Simulation summary

When an O vacancy with added H and F near the interface of nitrided SiO2 on the polar faces of 4H-SiC (0.9 Å from interface 1 on the nitrided amorphous SiO2 side, Si face (0001) of 4H-SiC) is calculated with HSE (remark: one site in one model; this method missed its lab check), the thermodynamic transition level ε(+2/0) relative to the 4H-SiC valence band maximum is 0.61 eV.